At the HSEsol level, Cu15O12(AsO4)2 (P-1) shows a formation energy of -0.83 eV/atom.